Calculated properties

| crystal | system | method | remark | hafnium 4f7/2 ionisation energy referred to the adsorbate-free surface's vacuum level after calibration against a single measured line [eV] |
|---|---|---|---|---|
| aminated monoclinic HfO2(001), with 3.8 bridging NH2 and 3.8 bridging OH per nm² | surface Hf atom (bonded to 5 O and N, and to N of the adsorbate; 1.1 Å below the adsorbate-free surface's top heavy atom) beside the adsorbed product of the step N-H* + Hf(NMe2)4 → N-Hf(NMe2)3* + HNMe2, coverage 0.95 per nm² | PBEsol ΔSCF on r²SCAN+rVV10 geometries | its lab check passed, but had no case like this; the surface is metastable, as it has a lower form; its calibration, in a metal, may not carry over; the product may have lower forms; less sure for a transition metal in a compound | 20.18 |